DFT results

Calculations on a (010)-oriented surface of MoW2NbSi8 in Cmmm, orthorhombic (slab thickness = 11.9 Å) with PET-OMat-S (machine-learned potential) yield an E_surf of 2.12 J/m².